Q: What does DFT (r2SCAN) give for NbZr₂O₆ (space group P3̄m1) ((0001) biaxial strain, ε = +1.2%)?
A: The strain normal to the (0001) plane is -1.534 %.

Task: estimate the DFT-PBE result for corundum-type diindium trisulfide ((0001) biaxial strain, ε = +1.6%).
Answer: strain normal to the (0001) plane -1.390 %

Q: What does DFT-PBE give for MgCdZn₂O₄ (space group R3m) ((0001) biaxial strain, ε = +0.75%)?
A: The strain normal to the (0001) plane is -0.552 %.

Task: estimate the DFT-PBEsol result for RuRhCo₂ (space group P3m1) ((0001) biaxial strain, ε = +1.5%).
Answer: strain normal to the (0001) plane -1.021 %

Q: What does DFT-PBE give for TiTaC₂ (space group R3m) ((0001) biaxial strain, ε = -1%)?
A: The strain normal to the (0001) plane is 0.938 %.

Q: What does DFT-PBEsol give for ScInN2 (space group P3m1) (-3% biaxial strain in the (0001) plane)?
A: The strain normal to the (0001) plane is 3.573 %.

Task: estimate the DFT-PBE result for Ge₃Si₃N₈ (space group P6̄) ((0001) biaxial strain, ε = -1.5%).
Answer: strain normal to the (0001) plane 0.653 %

Q: What does DFT-PBE give for CrTi₆C₄Al (space group P6̄m2) ((0001) biaxial strain, ε = -0.5%)?
A: The strain normal to the (0001) plane is 0.297 %.

Task: estimate the DFT-PBEsol result for Hf₂Ta₃V₂C₇ (space group R3m) ((0001) biaxial strain, ε = -1.2%).
Answer: strain normal to the (0001) plane 0.892 %

Task: estimate the DFT-PBE result for yttrium sesquioxide (Y₂O₃) (space group R3̄c) ((0001) biaxial strain, ε = +1.5%).
Answer: strain normal to the (0001) plane -1.429 %

Q: What does DFT (LDA) give for MgAg (space group R3̄m) ((0001) biaxial strain, ε = -3%)?
A: The strain normal to the (0001) plane is 1.873 %.

Q: What does DFT (r2SCAN) give for Ga₄Al₂N₃As₃ (space group P3m1) ((0001) biaxial strain, ε = -3%)?
A: The strain normal to the (0001) plane is 1.926 %.

Q: What does r2SCAN+D3(BJ) give for ZrSnSe4 (space group P-3m1) (-2% biaxial strain in the (0001) plane)?
A: The strain normal to the (0001) plane is 1.147 %.

Task: estimate the DFT-PBEsol result for Zr₃Si₃N₈ (space group R3) ((0001) biaxial strain, ε = -1.2%).
Answer: strain normal to the (0001) plane 0.638 %

Q: What does DFT-PBE give for Sc₃In₂N₅ (space group R3̄m) ((0001) biaxial strain, ε = -1.5%)?
A: The strain normal to the (0001) plane is 0.757 %.

Task: estimate the DFT-PBEsol result for In₆GaTe₆Se (space group R3m) ((0001) biaxial strain, ε = -1%).
Answer: strain normal to the (0001) plane 1.119 %

Q: What does DFT-PBEsol give for Ba₂Hf₂P₃Cl₃ (space group P6̄m2) ((0001) biaxial strain, ε = -3%)?
A: The strain normal to the (0001) plane is 1.273 %.

Q: What does DFT-PBEsol give for CrMoCN (space group P3m1) (+2% biaxial strain in the (0001) plane)?
A: The strain normal to the (0001) plane is -2.164 %.

Task: estimate the PBE+D3(BJ) result for WMoSSe3 (space group P3m1) (-2.25% biaxial strain in the (0001) plane).
Answer: strain normal to the (0001) plane 0.879 %

Task: estimate the DFT-PBE result for rhombohedral Al4C3 (space group R-3m) (+0.8% biaxial strain in the (0001) plane).
Answer: strain normal to the (0001) plane -0.233 %

Q: What does PBE+D3(BJ) give for GePtS₂Se₂ (space group P3m1) ((0001) biaxial strain, ε = +1.5%)?
A: The strain normal to the (0001) plane is -1.972 %.

Task: estimate the PBE+D3(BJ) result for GeSSe (space group P3̄m1) ((0001) biaxial strain, ε = -0.75%).
Answer: strain normal to the (0001) plane 0.602 %

Task: estimate the DFT-PBEsol result for SrCa₂F₆ (space group P3̄m1) ((0001) biaxial strain, ε = -3.6%).
Answer: strain normal to the (0001) plane 3.771 %

Q: What does DFT-PBEsol give for Ga3AlN4 (space group P3m1) (+1% biaxial strain in the (0001) plane)?
A: The strain normal to the (0001) plane is -0.502 %.

Q: What does PBE+D3(BJ) give for Mo3ReS8 (space group P-6m2) (+1.5% biaxial strain in the (0001) plane)?
A: The strain normal to the (0001) plane is -0.634 %.

Q: What does DFT-PBEsol give for Cd₂PI (space group R3m) ((0001) biaxial strain, ε = -1.5%)?
A: The strain normal to the (0001) plane is 0.963 %.

Task: estimate the DFT-PBE result for Co₂PBr (space group P6̄m2) ((0001) biaxial strain, ε = -1.5%).
Answer: strain normal to the (0001) plane 1.090 %

Q: What does DFT-PBEsol give for SnSiGe2 (space group P31m) (-3% biaxial strain in the (0001) plane)?
A: The strain normal to the (0001) plane is 1.326 %.

Task: estimate the rev-vdW-DF2 result for WMoSe₄ (space group P3̄m1) ((0001) biaxial strain, ε = -1.5%).
Answer: strain normal to the (0001) plane 0.710 %

Task: estimate the DFT-PBE result for HfTi₂V₂N₅ (space group R3m) ((0001) biaxial strain, ε = +1.6%).
Answer: strain normal to the (0001) plane -1.535 %

Q: What does DFT-PBEsol give for MnFePtNi9 (space group P3m1) (-0.8% biaxial strain in the (0001) plane)?
A: The strain normal to the (0001) plane is 0.490 %.

Task: estimate the PBE+D3(BJ) result for InGaSe₂ (space group R3m) ((0001) biaxial strain, ε = +2%).
Answer: strain normal to the (0001) plane -1.448 %